First-principles data

FeNi (No. 166) was studied in PBE, where its DOS near E$_{F}$ (about ±0.2 eV) equals 0.828 states/eV per atom, its mean Fermi speed equals 3.746 10⁵ m/s, its spin polarization around the Fermi energy equals -59.07 % and its largest local magnetic moment (spin contribution) equals 2.565 μB. Experimentally, Fe0.5Ni0.5 (alloy, Fm-3m) has an ordered moment of 2.54 μB (single crystal, for Fe, 300 K, disordered, neutron scattering). SnSi4Ge5 (R3m) was studied in PBEsol, where its DOS near E$_{F}$ (about ±0.2 eV) equals 0.070 states/eV per atom.